Simulation summary

compound & symmetry & case & functional & bond length H-Zr (at the defect) [Å] & net spin moment [μB] \\
\hline
HfZrO4 & Pc & La on Hf's site next to interstitial H, polar orthorhombic phase, Hf and Zr in alternate (001) planes, charge -2, C1 symmetry & DFT (r2SCAN) & 2.012 & 0 \\